First-principles data

With r2SCAN+rVV10 with HSE06 band edges, we obtain for MoSSe on ZrSe2 (remark: this method failed a lab check: barrier for holes) a ΔE<sub>v</sub> (ZrSe<sub>2</sub> relative to MoSSe) of -0.355 eV. Calculations on a SnS<sub>2</sub>/SiH van der Waals heterostructure with r2SCAN+rVV10 with HSE06 band edges (remark: unreliable, as it has next to no gap; this method failed a lab check: barrier for holes) yield a ΔE<sub>v</sub> (SiH relative to SnS<sub>2</sub>) of 1.83 eV.